Calculated properties

Ga6Ni2Ru3Co in I4mm, #107 by TM (remark: doubtful: it includes the strain energy of another functional's geometry) -> energy of mixing from Co2NiGa3 and Ru2NiGa3 in the P4/mmm structure -0.276 meV/atom